Q: What does HSE06 give for Co3Cu2AgIn2 (R3m, no. 160)?
A: The density of states within about 0.2 eV of the Fermi level is 0.271 states/eV per atom, the spin polarisation near the Fermi level is -8.90 % and the largest spin moment on one atom is 1.986 μB.